First-principles data

NaCu4GaO4 (space group I41/a) by DFT-r2SCAN → density ρ 4.05 g/cm^3, formation energy with respect to competing phases 151 meV per atom, cohesive energy Ec 4.06 eV/atom
MoO2(OH) (space group Cmc21) by rev-vdW-DF2 → density ρ 4.57 g/cm^3, formation energy with respect to competing phases 128 meV per atom
Li2CuNiO4 (space group I-4m2) by DFT-r2SCAN → density ρ 5.06 g/cm^3, formation energy with respect to competing phases 62 meV per atom, cohesive energy Ec 4.26 eV/atom, total DOS at the Fermi energy 0.06 per eV per atom
K2CuSb (space group Cmcm) by r²SCAN+rVV10 → density ρ 3.45 g/cm^3, formation energy with respect to competing phases 30 meV per atom, cohesive energy Ec 2.58 eV/atom
HfSeS (space group R3m) by DFT (LDA) → density ρ 7.02 g/cm^3
Ba2CuScS4 (space group Fddd) by DFT-PBE → density ρ 4.02 g/cm^3, formation energy with respect to competing phases 166 meV per atom, cohesive energy Ec 4.56 eV/atom
Na4Fe3O8 (space group R-3m) by r²SCAN+U → density ρ 3.99 g/cm^3, formation energy with respect to competing phases 142 meV per atom
copper(II) hexafluorozirconate (space group P-1) by r²SCAN+rVV10 → density ρ 4.21 g/cm^3, formation energy with respect to competing phases 61 meV per atom, cohesive energy Ec 5.12 eV/atom
manganese dibromide (space group Pnnm) by r²SCAN+U+rVV10 → density ρ 4.50 g/cm^3, formation energy with respect to competing phases 39 meV per atom [experiment: MnBr2 (hexagonal, P-3m1): density 4.38 g/cm³]
BaPt3ZnSi4 (space group Cmcm) by r²SCAN+rVV10 → density ρ 9.37 g/cm^3, formation energy with respect to competing phases 30 meV per atom, cohesive energy Ec 5.29 eV/atom, total DOS at the Fermi energy 0.25 per eV per atom
Rb5Ag2F8 (space group Immm) by DFT-PBE → density ρ 3.82 g/cm^3, formation energy with respect to competing phases 54 meV per atom, cohesive energy Ec 3.33 eV/atom
Fe7O12 (space group P-1) by r²SCAN+U → density ρ 4.84 g/cm^3
DyPt2In (space group P63/mmc) by DFT-PBE → density ρ 13.48 g/cm^3, formation energy with respect to competing phases -32 meV per atom, total DOS at the Fermi energy 0.56 per eV per atom
titanium(II) hydride (space group P63/mmc) by DFT-r2SCAN → density ρ 3.86 g/cm^3, formation energy with respect to competing phases 56 meV per atom, cohesive energy Ec 3.61 eV/atom, total DOS at the Fermi energy 0.25 per eV per atom [experiment: TiH2 (phase not stated): density 3.78 g/cm³ (298 K, approximate value), cohesive energy 3.59 eV per atom]
Li5PtO6 (space group C2/m) by DFT-r2SCAN → density ρ 5.25 g/cm^3, cohesive energy Ec 4.03 eV/atom
PtCOI2 (space group P-1) by r²SCAN+D4 → density ρ 5.28 g/cm^3, formation energy with respect to competing phases 107 meV per atom